formula  system  method  remark  result
α-cristobalite SiO2(101) with 4.9 single silanols per nm²  Cl atom (in AlCl3HHfO2; bonded to Hf; accepting 2 H bonds from O) of the adsorbed product of the step Al-O-H* + HfCl4 → Al-O-HfCl3* + HCl (earlier: AlMe3 monomer binds at O-H and loses Me as CH4, then H2O replaces the grafted group's Me with OH, releasing CH4 (twice)), coverage 0.61 per nm²  r²SCAN+rVV10  the product may have lower forms  bond distance R(Cl–Hf) 2.52 angstrom; smallest hydrogen–acceptor separation in hydrogen bonds donated to this atom by oxygen 2.05 angstrom; vertical position with respect to the top non-H surface atom prior to adsorption 1.7 angstrom
dimerized Si(100) (2×1) fully covered by NH$_{2}$/H pairs, one per dimer, with the NH$_{2}$ groups in line along one side of the row  Cl atom (in Cl3Hf; bonded to Hf; one of 3 alike) of the adsorbed product of the step N-H* + HfCl4 → N-HfCl3* + HCl, surface coverage 0.85 nm⁻²  r²SCAN+rVV10  the product may have lower forms  bond distance R(Cl–Hf) 2.41 angstrom; vertical position with respect to the top non-H surface atom prior to adsorption 0.3 angstrom